Computed values

Q: What does DFT (r2SCAN) give for TlSe-type KInS2 (space group I4/mcm, #140)?
A: The hole effective mass mh* harmonically averaged over directions is 1.029 m_0.

Task: estimate the DFT (r2SCAN) result for a 2D slab of W3S4Se2 (both in-plane lattice constants changed by +1.2%).
Answer: hole effective mass mh* harmonically averaged over directions 1.931 m_0, elastic strain energy 4.544 meV atom⁻¹ and mean normal membrane stress (tension positive) 2.046 N/m

Q: What does DFT-PBEsol give for Ag2InScO4 (space group P-3m1, #164) (remark: doubtful)?
A: The hole effective mass mh* harmonically averaged over directions is 0.699 m_0.

Q: What does DFT-PBE give for ordered Zr0.25Ti0.75O2 (space group Cm, #8) (under biaxial strain of +0.8% in the (100) plane) (remark: doubtful)?
A: The hole effective mass mh* harmonically averaged over directions is 5.892 m_0.

Task: estimate the DFT-PBE result for CaHBO3 (space group P21/c, #14) (under biaxial strain of -2% in the (001) plane) (remark: doubtful).
Answer: hole effective mass mh* harmonically averaged over directions 3.863 m_0

Q: What does DFT-PBEsol give for LaZrNO2 (space group Pmma) (remark: doubtful)?
A: The hole effective mass mh* harmonically averaged over directions is 0.599 m_0.

Q: What does PBE+D3(BJ)+SOC give for a 2D slab of indium monosulfide (InS) (uniaxial strain of +2.4% parallel to the shortest primitive vector, no Poisson relaxation) (remark: doubtful)?
A: The hole effective mass mh* harmonically averaged over directions is 3.791 m_0.

Q: What does DFT (r2SCAN) give for ordered Si0.5Ge0.5 (space group C2/c, #15) (2 GPa)?
A: The hole effective mass mh* harmonically averaged over directions is 0.165 m_0.

Q: What does DFT-PBE give for ordered InGa0.5Al0.5O3 (space group P-6m2, #187) (under biaxial strain of +1.5% in the (11-20) plane) (remark: doubtful)?
A: The hole effective mass mh* harmonically averaged over directions is 1.984 m_0.

Task: estimate the DFT-PBEsol result for Y3Sc2InN6 (space group Cm, #8).
Answer: hole effective mass mh* harmonically averaged over directions 0.544 m_0

Q: What does DFT (r2SCAN) give for TaNbO5 (space group Pmc21, #26) (under uniaxial strain of -3% in the [100] direction)?
A: The hole effective mass mh* harmonically averaged over directions is 1.635 m_0.

Q: What does DFT (LDA) give for ordered InBr0.5I0.5 (space group Cm, #8) (under biaxial strain of +2% in the (001) plane) (remark: doubtful: the k-points may have missed a band edge, or a crossing of bands)?
A: The hole effective mass mh* harmonically averaged over directions is 0.210 m_0.

Q: What does DFT-PBEsol give for AgScGe2O6 (space group R-3, #148)?
A: The hole effective mass mh* harmonically averaged over directions is 1.910 m_0.

Q: What does DFT (LDA) give for Sr2ZrTiO6 (space group Amm2) (remark: doubtful)?
A: The hole effective mass mh* harmonically averaged over directions is 1.374 m_0.

Q: What does DFT (r2SCAN) give for ordered Hf0.5Ti0.5O2 (space group I-4m2, #119) (under biaxial strain of +1.2% in the (001) plane)?
A: The hole effective mass mh* harmonically averaged over directions is 2.284 m_0.

Q: What does DFT-PBE give for ordered In0.5Ga0.375Al0.125N (space group Pm, #6) (under biaxial strain of +2% in the (001) plane)?
A: The hole effective mass mh* harmonically averaged over directions is 0.202 m_0, the elastic strain energy is 7.849 meV atom⁻¹ and the mean in-plane stress σ∥ (positive = tensile) is 4.645 GPa.

Task: estimate the SCAN result for ferroelectric lithium niobate (under biaxial strain of +0.75% in the (0001) plane).
Answer: hole effective mass mh* harmonically averaged over directions 2.034 m_0

Task: estimate the DFT (LDA) result for LiZn2InS4 (space group I-42m) (at 0.5 GPa).
Answer: hole effective mass mh* harmonically averaged over directions 0.446 m_0

Task: estimate the DFT-PBE result for ordered CuAl0.5Ga0.5O2 (space group P-3m1, #164) (remark: doubtful).
Answer: hole effective mass mh* harmonically averaged over directions 3.716 m_0

Q: What does DFT (LDA) give for ordered W0.75Mo0.25S0.5Se1.5 (space group P3m1, #156) (under biaxial strain of -0.8% in the (0001) plane)?
A: The hole effective mass mh* harmonically averaged over directions is 1.036 m_0.

Task: estimate the GFN1-xTB (tight binding) result for TiO2(B) (space group C2/m) (+3.6% uniaxial strain along [010]) (remark: doubtful).
Answer: hole effective mass mh* harmonically averaged over directions 3.875 m_0
In experiments on unstrained TiO2 (anatase, I41/amd), the hole mass is 0.8 m_e (298 K).

Q: What does DFT-PBEsol give for GeTi3O8 (space group Pmmm, #47) (lattice fixed to that of HfTi3O8)?
A: The hole effective mass mh* harmonically averaged over directions is 2.053 m_0.

Task: estimate the DFT (r2SCAN) result for ordered Sn2.25Ge0.75O4 (space group C222, #21) (lattice fixed to that of Sn9Pb3O16) (remark: doubtful).
Answer: hole effective mass mh* harmonically averaged over directions 1.654 m_0

Task: estimate the TASK result for hafnium silicate (HfSiO4) (space group F-43m, #216) (remark: doubtful).
Answer: hole effective mass mh* harmonically averaged over directions 2.295 m_0